Calculated properties

| Formula | Case | Method | Remark | Result |
|---|---|---|---|---|
| RuH2* → RuH* + H* on Ru(0001) | - | rev-vdW-DF2 | - | breaking Ru-H bond distance at the TS 2.36 Å; absolute value of the transition-state imaginary frequency, frozen slab 385 cm^-1; total net Bader charge of the adsorbed species in the TS geometry -0.34 e; E_ZPE(TS) − E_ZPE(IS) -0.03 eV |
| wurtzite SiC, 180° domain wall, (21-30) wall plane | IDB*, kink density 1 per 2.5 cells, wall displacement via kink migration, εxx = εyy = -4% with z along the polar axis | LDA on r²SCAN+rVV10 geometries | not checked against measurements | areal energy density of the domain wall 673.8 mJ/m²; Ea for one-step motion of the whole domain wall, per unit area 469.9 mJ/m² |
| gas-phase reaction SeMe(SH) → SeMe + SH | - | a collision-limit estimate on ωB97M-V//PBE0-D3(BJ) | not checked against measurements | log10 of an upper bound on the high-pressure rate constant in s⁻¹ at 200 °C -9.0; log10 of an upper bound on the high-pressure rate constant in s⁻¹ at 300 °C -4.5; log10 of an upper bound on the high-pressure rate constant in s⁻¹ at 400 °C -1.4 |
| H-covered Si(111) with one adatom bound to each topmost Si | etch step (*Si)Si(OH)3 + H2O(g) + H2O(g) → *SiH + H2O(g) + Si(OH)4(g) (H2O breaking the last Si-Si back bond, with a second H2O as the proton's relay; once the site has reacted with 2 H2O), lateral cell size: 1.15 nm² | HSE06-D3(BJ)//r²SCAN+rVV10 | its k-points omit Γ, so the gap may be too wide | computed Eg of the thin slab before reaction, surface states included 1.93 eV; highest occupied level of the slab relative to the vacuum level before reaction -5.13 eV; lowest unoccupied level of the slab relative to the vacuum level before reaction -3.20 eV |
| wurtzite AlN with Y on 4.17% of the cation sites | stress-free, one quasi-random Al46Y2N48 cell, uniform polarization reversal through the layered hexagonal structure | LDA | not checked against measurements | ΔEsw (switching barrier) 188.6 meV per formula unit; ΔE(reversed − initial), same dopant site occupancy 0.0 meV per formula unit |
| amorphous SiO2 | reaction Si-O + HBr → Si-Br + H-O of one molecule with one Si-O bond, lowest found in a search over such bonds | r²SCAN on r²SCAN+rVV10 geometries | the same calculation in r2SCAN+rVV10 missed its lab check on reaction energies; a learned potential made the glass | ΔEr with respect to the isolated gas molecule and the empty glass host (exothermic if < 0) -0.01 eV |
| beta-Si3N4 | Ti replacing Si (Ti(Si)), charge -1, spin 1/2, about Cs symmetry, nucleus: Si with 4 N at 1.67 to 1.74 Å, 3.13 Å from the atom with the most spin | r²SCAN on HSE06 geometries | the isotropic part lacks core polarization | Si-29 contact hyperfine constant -19.8 MHz; ²⁹Si anisotropic HFCC A_aniso (A∥ = A_iso + 2A_aniso) -1.26 MHz |
| am-Al2O3 with a surface F concentration of 7.2 at./nm² | surface Al atom (bonded to 4 O and F; 6.3 Å below the adsorbate-free surface's top heavy atom) beside reacted AlMe3 (split into C2H6Al (on F) and CH3 (on Al)), adsorbate coverage of 0.90 per nm² | PBEsol ΔSCF on r²SCAN+rVV10 geometries | its lab check passed, but had no case like this; one small patch, and a learned potential made the glass; the surface is metastable, as it has a lower form; its calibration, in a metal, may not carry over; other products may be lower | Al 2p3/2 XPS binding energy referred to the vacuum level of the surface before adsorption and calibrated to a single measured peak 80.48 eV |